DFT results

## Mg2RuH4 (Cmcm), Li incorporated on the Mg sublattice, 1 of 16 replaced
DFT (r2SCAN) results
substitution energy: 0.98 eV

## Ca2RhGeSn (C2/m), (010) slab, film thickness 6.6 Å
HSEsol results
remark: doubtful: it includes the strain energy of another functional's geometry
surface energy σ: 1.14 J m-2

## SnSb3 (R-3m), Pb substituting for Sb, 1 in 24
DFT (r2SCAN) results
unit-cell edge length a: 8.629 angstrom
average bond length at the dopant site (6 nearest neighbors): 3.181 angstrom
change in cell volume per atom: -0.577 %

## CrPdP, (10-10) film, about 11 Å thick, with W for the outermost Cr
rev-vdW-DF2 results
D(E) averaged from about 0.2 eV below to about 0.2 eV above EF: 0.624 states/eV per atom
spin polarization near EF: 20.23 %
maximum spin magnetic moment on a single atom: 2.933 μ_B

## MgAl2Se4, Ge incorporated on the Al sublattice in a sheet, 1 of 8 replaced
hybrid DFT (HSE06) results
remark: doubtful: it includes the strain energy of another functional's geometry
substitution energy: 2.59 eV

## Cu2MnSiS4 (I-42m), (100) slab, film thickness 7.9 Å
DFT (PBEsol) results
surface energy σ: 0.98 J m-2

## Y2ZnAl (Fm-3m), (110) slab, film thickness 5.0 Å
HISS results
remark: doubtful: it includes the strain energy of another functional's geometry
surface energy σ: 1.24 J m-2

## LaAuSTe (R-3m), sheet, 2 layers
HSE06+D3(BJ) results
remark: doubtful
theoretical band-gap energy: 0.33 eV

## MnSnSe4 (C2/m), sheet, 1 layer
PBEsol+SOC results
D(E) averaged from about 0.2 eV below to about 0.2 eV above EF: 0.229 states/eV per atom
maximum spin magnetic moment on a single atom: 3.021 μ_B
magnitude of the largest atomic orbital magnetic moment: 0.036 μ_B

## Cs4BeAs2 (R-3m)
vdW-DF3-opt1 results
E_form: -0.49 eV atom⁻¹

## Au8Ag3Ga2 (Cmmm), neutral Ga on the Au site (9-fold site), calculated in a cell of 26 atoms
DFT (PBEsol) results
D(E) averaged from about 0.4 eV below to about 0.4 eV above EF: 0.328 states/eV per atom

## La2Sc2Bi2P (I4/mmm), Sb incorporated on the Bi sublattice, 1 of 10 replaced
DFT (r2SCAN) results
D(E) averaged from about 0.4 eV below to about 0.4 eV above EF: 0.860 states/eV per atom

## Y7Pd2Se2 (Imm2), (010) slab, film thickness 15.2 Å
hybrid DFT (HSE06) results
D(E) averaged from about 0.2 eV below to about 0.2 eV above EF: 0.762 states/eV per atom

## SrMnSb2 (P4/nmm), (100) slab, film thickness 8.7 Å
BLYP results
remark: not the ground state; doubtful: it includes the strain energy of another functional's geometry
surface energy σ: 0.47 J m-2

## ordered Mg0.5Cd0.25Hg0.25Se (I-42m), Au incorporated on the Hg sublattice, 1 of 4 replaced
DFT (r2SCAN) results
unit-cell edge length a: 6.021 angstrom
unit-cell parameter c: 12.12 angstrom
average bond length at the dopant site (4 nearest neighbors): 2.605 angstrom
change in cell volume per atom: -0.775 %

## Ti5Al11 (P4mm), neutral Al vacancy (site 5 of 7), 32-atom cell
DFT (PBEsol) results
D(E) averaged from about 0.4 eV below to about 0.4 eV above EF: 0.517 states/eV per atom

## Ru2Co2CuAl5 (P4/mmm), (110) slab, film thickness 4.2 Å
DFT (r2SCAN) results
remark: doubtful
E_vac − EF: 4.69 eV

## K3YCl6 (R-3), O incorporated on the Cl sublattice, 1 of 24 replaced
r2SCAN+D3(BJ)-ATM results
total spin moment per cell: 1 μ_B
maximum spin magnetic moment on a single atom: 0.871 μ_B

## L12 VIr3, Au incorporated on the vanadium sublattice, 1 of 8 replaced
HISS results
D(E) averaged from about 0.4 eV below to about 0.4 eV above EF: 0.394 states/eV per atom

## CsRbPdS2 (Imm2)
DFT (PBEsol) results
average electron effective mass: 1.03 m_0

## Sc3GeTe2 (C2/c), (010) slab, film thickness 12.0 Å
SOGGA results
D(E) averaged from about 0.2 eV below to about 0.2 eV above EF: 0.671 states/eV per atom

## SrCo2GeP (I4mm), Pb incorporated on the Ge sublattice, 1 of 5 replaced
hybrid DFT (HSE06) results
D(E) averaged from about 0.4 eV below to about 0.4 eV above EF: 0.285 states/eV per atom

## delta′-NbN (P63/mmc), B incorporated on the N sublattice, 1 of 18 replaced
optB88-vdW results
D(E) averaged from about 0.4 eV below to about 0.4 eV above EF: 0.276 states/eV per atom

## NbCoGe (Pnma), (100) slab, film thickness 9.4 Å
DFT (PBEsol) results
E_vac − EF: 4.77 eV

## ordered Cd0.5Zn0.5Se0.5Te0.5 (R3m), neutral Cd self-interstitial, 28-atom supercell, referenced to the pure elements
DFT (r2SCAN) results
formation energy E_f: 1.28 eV

## LaPdSi (I41md), (100) surface, 8.5 Å film
hybrid DFT (HSE06) results
theoretical band-gap energy: 0.00 eV

## Pt2Pd4In (C2/m), (001) slab, film thickness 12.5 Å
hybrid DFT (HSE06) results
E_vac − EF: 5.30 eV

## LaZrCo10 (Pmmm), neutral H interstitial, 24-atom cell, from the pure elements
DFT (PBEsol) results
formation energy E_f: -0.18 eV

## Pd9CuIn2 (P4/mmm)
DFT-LDA results
D(E) averaged from about 0.4 eV below to about 0.4 eV above EF: 0.864 states/eV per atom

## Cs2Ag2HfSe4 (C222), Sc incorporated on the Hf sublattice, 1 of 4 replaced
DFT (r2SCAN) results
substitution energy: 0.67 eV

## ordered In0.5Ga0.5F3 (P-31c), neutral In on the Ga site, 48-atom supercell, referenced to the pure elements
r2SCAN+D3(BJ) results
formation energy E_f: 0.61 eV

## Ta5Mo4Fe (P4/mmm), neutral Fe vacancy, 40-atom cell, from the pure elements
SOGGA results
remark: doubtful: it includes the strain energy of another functional's geometry
formation energy E_f: 2.62 eV